{"formula": "Co3Cu5", "sg": "R-3m", "xc": "MEAM (force field)", "elastic stiffness c44 [GPa]": 50.27, "polycrystalline Poisson's ratio ν (Hill average)": 0.346, "polycrystalline longitudinal elastic wave velocity v_l [km s⁻¹]": 5.463, "aggregate shear-wave velocity V_S [km s⁻¹]": 2.653, "Debye temperature Θ_D from the average sound velocity [K]": 391.6}
{"formula": "ordered W0.2Mo0.8Se2", "sg": "Cm", "xc": "r2SCAN+D3(BJ)", "unit-cell edge length a [Å]": 13.14, "b [Å]": 3.304, "unit-cell edge length c [Å]": 14.85, "density ρ [g cm⁻³]": 7.336, "average nearest-neighbor distance [Å]": 2.524, "cell angle beta (conventional cell) [°]": 107.6}